Simulation summary

1. CH3CH2I/Ru(0001) with 1.3 preadsorbed C6H5C2H5 per nm², 1.59 nm² cell, PhEt: ethylbenzene: rev-vdW-DF2 (remark: this method missed its lab check on clean surfaces; the clean surface's cell may differ in width) change in adsorbate binding energy from the clean surface (positive = weakened, negative = strengthened) 0.20 eV